gas-phase Lu(OH)3 fragmentation yielding Lu(OH)2 and OH was studied in CCSD(T)//ωB97X-D3(BJ) (remark: not checked against measurements), where its BDE at 0 K equals 5.17 eV.

Within B2GP-PLYP-D3(BJ)//ωB97X-D3(BJ), the gas-phase dissociation Zr(MeCp)2Me(OMe) → Zr(MeCp)2(OMe) + CH3 (remark: not checked against measurements) is found to have a BDE at 0 K of 2.53 eV.